## Cr2PdPt6 (C2/m)
r2SCAN meta-GGA results
remark: metallic, and in good metals electrons carry most of the heat
Pugh's ratio B/G: 2.58
longitudinal wave velocity: 4.46 km s⁻¹
S-wave velocity VS: 2.25 km s⁻¹
mean acoustic wave velocity: 2.53 km s⁻¹
TD: 306 K
minimum lattice thermal conductivity κ_min: 0.83 W m-1 K-1